Calculated properties

Crystal; Symmetry; Case; Functional; Result
Pd3Se6Te2Zr; No. 1; -; PET-OMAD-S (machine-learned potential); bulk modulus 49 GPa
strontium tin chloride Sr2SnCl8; No. 12; -; GGA-PBEsol; "onset of strong absorption (10 per μm) 3.774 eV; reflectance at 589 nm 11.85 %; refractive index at 589 nm 2.049; extinction coefficient at 589 nm 0.037; refractive index at 193 nm 2.652; extinction coefficient at 193 nm 0.728"
yttrium titanium germanide YTi2Ge4; No. 71; -; r²SCAN+SOC; density of states within about 0.2 eV of the Fermi level 0.477 states/eV per atom
CoPd2PtSe6; R-3; -; HSE; formation energy -0.26 eV per atom
ordered Sn1.5SiGe0.5N4; No. 8; pressure: 5 GPa; evGW0@PBEsol; calculated band gap 2.29 eV
Ga4Al3P2As5; R3m; -; r²SCAN; volume 22.1 Å³ per atom
Gd2S3-type O3Y2; -; -; r²SCAN; energy relative to the Ia-3 structure 101.9 meV/atom
C3Te2; Cmce; -; r²SCAN+D3(BJ); volume 25.9 Å³ per atom
Cs2UO2Cl4; C2/m; +4.5% biaxial strain in the (010) plane, other dimensions held; M05; calculated smallest direct gap 5.061 eV
Mn3Pt5 intermetallic; No. 10; -0.5% (001) biaxial strain; GGA-PBEsol; "lattice constant a 5.398 Å; lattice constant b 3.838 Å; lattice constant c 5.458 Å; density 16.75 g/cm³; mean distance to the nearest neighbour 2.662 Å; shortest distance from Mn to its first shell of neighbours 2.632 Å"
BaGe2PdSi; No. 107; -; r²SCAN+rVV10; density of states within about 0.2 eV of the Fermi level 0.377 states/eV per atom
C5H6N2O4; No. 2; +1% (010) biaxial strain; DD-RSH-CAM; calculated smallest direct gap 7.651 eV